Calculated properties

formula	case	functional	remark	net per-cycle Ru growth at 200 °C [atoms/nm²]	net per-cycle Ru growth at 300 °C [atoms/nm²]
thermal ALD of Ru on Ru(10-15) from Ru(cymene)(chd), then H2O	doses: 10 Pa for 2 s then 100 Pa for 10 s, with 5 s purges, chd: 1,3-cyclohexadiene, cymene: p-cymene	a mean-field microkinetic model on rev-vdW-DF2 (worse than guessing on published processes)	this model missed its lab check; every site acts as a step edge in the model; the precursor already loosens a ligand as it lands; the model has no sink for the precursor's carbon, so any that stays limits growth; by-products leave only because the model's crowding weakens their binding; self-limited growth; not yet steady	9.9	4.6